crystal	symmetry	case	theory	result
intermetallic Nb2NiPt	Pmm2	1/1 SL	DFT-r2SCAN	mean nearest-neighbour (NN) distance of nickel for a coordination number of 12 2.776 Å
intermetallic CoNiCuSn	Pm	2/2 SL	DFT-PBEsol	mean nearest-neighbour (NN) distance of nickel for a coordination number of 12 2.616 Å; mean nearest-neighbour (NN) distance of cobalt for a coordination number of 12 2.612 Å
intermetallic FeCoNiPt	Pm	2/2 SL	DFT-PBEsol	mean nearest-neighbour (NN) distance of nickel for a coordination number of 12 2.532 Å; mean nearest-neighbour (NN) distance of platinum for a coordination number of 12 2.616 Å